bare RuO2(110), etch step CH3Cl(g) → CH3 (on 1 Ru) + Cl (on 1 Ru) (CH3Cl breaking its C-Cl bond), 1.18 nm² cell by r2SCAN+rVV10 (remark: r2SCAN+rVV10's magnetism here may be an artefact) => Bader charge of the reacting Ru atom in the activated complex 1.79 e, Bader charge of the reacting C atom in the activated complex -0.10 e, Bader charge of the reacting Cl atom in the activated complex -0.31 e